compound; space group; method; remark; energy of mixing from FeCoNi and PdCoNi in the P3m1 structure [meV/atom]
Ni3Co3PdFe2; P31m, #157; GGA-PBE; doubtful: it includes the strain energy of another functional's geometry; -4.661